Calculated properties

Crystal, Space group, Functional, net spin moment [μB per atom]
CeRbPo₂, No. 194, r2SCAN+rVV10, 0.00